* a-SiO2 (4.1 OH/nm²), bis(ethylcyclopentadienyl)ruthenium adsorbed on a full inhibitor layer of acetic acid (bound by AcOH + OH* → C2H3O2* + H2O; 3.4 per nm²), 1.45 nm² periodic slab, gas held at 10 Pa: transition-state theory on rev-vdW-DF2//r2SCAN+rVV10 (remark: not checked against measurements; one patch of a glass that a learned potential made; the slab has a lower form; with estimated vibrations) log10 of the equilibrium fractional coverage by the intact molecule at 250 °C, ignoring reactions -8.0